Simulation summary

- ordered InAs0.25P0.75 [P-43m], Ru interstitial defect, atomically ordered alloy: HSE06 (remark: a lower state may be missing; less sure for a partly filled d or f shell; this method missed its lab check) transition level above valence band (+1/0) 0.75 eV, transition level below conduction band (+1/0) 0.39 eV
- sphalerite ZnTe, Ru interstitial defect: DD-RSH-CAM (remark: a lower state may be missing; spin-orbit coupling matters here, and is left out; less sure for a partly filled d or f shell; this method missed its lab check) transition level above valence band (+1/0) 1.12 eV, transition level below conduction band (+1/0) 1.69 eV
- wurtzite GaN, F substituting for N neighboring Al substituting for Ga, charge-state-specific ground-state geometry: DD-r2SCAN (remark: its two charges lie on unlike sites or axes; not checked against measurements) transition level above valence band (+2/0) 2.81 eV, pressure coefficient of the transition level's height above the valence band (+2/0) -5 meV/GPa, pressure coefficient of the transition level's depth below the conduction band (+2/0) 42 meV/GPa
- zincblende CdS [F-43m], As substituting for Cd: DD-RSH-CAM + a hydrogenic model with r2SCAN's band mass transition level above valence band (+1/0) 2.65 eV, transition level below conduction band (+1/0) 0.03 eV
- monoclinic Ga2O3, C substituting for O, 3-fold Ga-coordinated O site, mean distance 1.87 Å, total magnetic moment 0 μB for q = +2 and 1 μB for q = +1, metastable configuration for q = +2: HISS (remark: one charge is never the lowest (negative U); this method missed its lab check) transition level above valence band (+2/+1) 2.04 eV, transition level below conduction band (+2/+1) 3.35 eV
- InGaZnO4 [P2/m], H interstitial defect neighboring a Ga vacancy, cation-ordered cell, M = 1 μB at charge -1, M = 0 μB at charge -2: HSE06 (remark: one charge is never the lowest (negative U)) transition level above valence band (-1/-2) 1.29 eV, transition level below conduction band (-1/-2) 1.73 eV
- zincblende Si0.5Ge0.5 [F-43m], B interstitial defect, chemically ordered alloy, total spin moment of 1 μ_B in the 0 charge state and 0 μ_B in the -1 charge state, with the -1 state in a metastable geometry: HISS (remark: one charge is never the lowest (negative U); this method missed its lab check) transition level above valence band (0/-1) 1.21 eV, transition level below conduction band (0/-1) 0.14 eV
- O_Se–V_Se complex with the vacancy across the layer in free-standing monolayer 2H-WSe2: HSE06 (remark: such values missed their lab check) transition level above valence band (0/-1) 1.72 eV, transition level below conduction band (0/-1) 0.36 eV, transition level relative to the vacuum level (0/-1) -3.75 eV
- 2H-AlN, Zn substituting for Al, net magnetization 2 μB (q = +1), 1 μB (q = 0): r2SCAN (remark: one charge would lose its carrier to a band; this method missed its lab check) transition level above valence band (+1/0) -0.14 eV, transition level below conduction band (+1/0) 5.05 eV
- ordered Hf0.5Zr0.5O2 [Pc], Y substituting for Hf, total magnetic moment 2 μB for q = +1 and 1 μB for q = 0, metastable configuration at q = 0: HISS (remark: the same atoms are lower as another defect; the host itself traps this carrier about as well; this method missed its lab check) transition level above valence band (+1/0) 0.96 eV, transition level below conduction band (+1/0) 5.54 eV
- monoclinic HfO2 [P21/c], interstitial F next to interstitial H, net spin 1 μB at charge -1 and 0 μB at charge -2, in a metastable form at charge -2: HSE06 (remark: one charge is never the lowest (negative U); the pair isn't bound at some charges; one charge would lose its carrier to a band) transition level above valence band (-1/-2) 5.80 eV, transition level below conduction band (-1/-2) -0.08 eV
- 1T-SnSe2 (monolayer, free-standing), defect: Bi adatom: HSE06 (remark: a shallow level, mostly set by the cell's size; depends on the cell's size; such values missed their lab check) transition level above valence band (+1/0) 1.16 eV, transition level below conduction band (+1/0) 0.37 eV, transition level relative to the vacuum level (+1/0) -5.42 eV
- interstitially incorporated Cu in amorphous LaAlO3, most stable site in each amorphous cell, cell-averaged: r2SCAN+rVV10 on r2SCAN geometries (remark: not checked against measurements; a learned potential made the glass) transition level above valence band (+2/+1) 1.35 eV, transition level above valence band (+1/-1) 3.22 eV
- rhombohedral MoS2, As interstitial defect: DD-RSH-CAM (remark: a lower state may be missing; a charge may not be stable; this method missed its lab check) transition level above valence band (+3/+2) 0.23 eV, transition level below conduction band (+3/+2) 1.15 eV, transition level above valence band (+2/+1) 0.34 eV, transition level below conduction band (+2/+1) 1.04 eV
- β-Si3N4, Hf substituting for Si, net magnetization 0 μB (q = 0), 1 μB (q = -1): r2SCAN (remark: this method missed its lab check) transition level above valence band (0/-1) 4.07 eV, transition level below conduction band (0/-1) 0.91 eV
- rocksalt MgO, Sb substituting for Mg: HSE06 (remark: a charge may not be stable; the host's gap may be too narrow) transition level above valence band (+1/0) 5.92 eV, transition level below conduction band (+1/0) 0.62 eV, transition level above valence band (0/-1) 5.96 eV, transition level below conduction band (0/-1) 0.58 eV
- nitrogen incorporated in place of oxygen in an amorphous oxide of In, Ga and Zn in the atomic ratio 2:1:3, at an O site originally bonded to Ga at 1.86 Å, Zn at 1.95 Å, Ga at 1.95 Å: HSE06 (remark: a learned potential made the glass; not checked against measurements, and a related check on crystals missed; one site in one model) transition level above valence band (+1/-1) 1.50 eV
- Mo on Hf's site in free-standing monolayer 1T-HfSe2: rev-vdW-DF2 (remark: depends on the cell's size; such values missed their lab check) transition level above valence band (+2/0) -0.36 eV, transition level below conduction band (+2/0) 0.92 eV, transition level relative to the vacuum level (+2/0) -6.05 eV
- substrate-free 1L 2H-MoTe2 containing an intralayer O interstitial: r2SCAN+rVV10+SOC (remark: such values missed their lab check) transition level above valence band (+1/0) -0.28 eV, transition level below conduction band (+1/0) 1.32 eV, transition level relative to the vacuum level (+1/0) -5.23 eV, transition level above valence band (0/-1) 1.23 eV, transition level below conduction band (0/-1) -0.19 eV, transition level relative to the vacuum level (0/-1) -3.71 eV
- cubic AlSb, Ta interstitial defect: r2SCAN+rVV10 with HSE06 band edges (remark: a lower state may be missing; spin-orbit coupling matters here, and is left out; less sure for a partly filled d or f shell) transition level above valence band (+2/+1) 0.66 eV, transition level below conduction band (+2/+1) 1.10 eV, transition level above valence band (+1/0) 1.06 eV, transition level below conduction band (+1/0) 0.69 eV, transition level above valence band (0/-1) 1.43 eV, transition level below conduction band (0/-1) 0.33 eV
- Pb2ZrTiO6 [R3m], W interstitial defect: r2SCAN with HSE06 band edges (remark: a lower state may be missing; spin-orbit coupling matters here, and is left out; less sure for a partly filled d or f shell; a charge may not be stable; the host's gap is unsure) transition level above valence band (+1/0) 2.94 eV, transition level below conduction band (+1/0) 0.94 eV, transition level above valence band (0/-1) 3.19 eV, transition level below conduction band (0/-1) 0.69 eV
- alpha-quartz SiO2 [P3221], P on O's site, net spin 1 μB at charge +2 and 2 μB at charge +1, in a metastable form at charge +2: HISS (remark: it has rearranged away from the named sites; the spin is unsure; this method missed its lab check) transition level above valence band (+2/+1) 2.24 eV, transition level below conduction band (+2/+1) 6.74 eV
- H adatom defect in free-standing monolayer SnO: r2SCAN+rVV10 (remark: such values missed their lab check) transition level above valence band (+1/-1) 1.77 eV, transition level below conduction band (+1/-1) 1.64 eV, transition level relative to the vacuum level (+1/-1) -4.08 eV
- ordered In0.125Al0.875N [Cm], B substituting for N, ordered alloy, Wyckoff position 2a, coordinated by 4 Al at an average distance of 1.94 Å: HSE06 (remark: the host's gap may be too narrow) transition level above valence band (-1/-2) 3.35 eV, transition level below conduction band (-1/-2) 1.20 eV